DFT results

## Pd2PTe2 in P63/mmc, no. 194
r²SCAN+rVV10 results
computed E_g (with SOC): 0.00 eV

## K4NdAc3S8 in R-3m
HSE06 results
remark: 4f levels left out
computed E_g (with SOC): 3.45 eV